First-principles data

- SnSeS (P1), -0.5% biaxial strain in the (001) plane: PBE+D3(BJ) longest Se–X distance (X = first-shell neighbor) 2.728 Å, out-of-plane strain ε_⊥ for the (001) orientation 0.511 %
- rhombohedral MgY4ScFe2 (R-3m), lattice fixed to that of MgY4ScOs2: DFT-PBE D(E) averaged from about 0.2 eV below to about 0.2 eV above E_F 1.508 states/eV per atom, spin polarization near the Fermi level -46.05 %, maximum site-projected spin moment 1.909 μ_B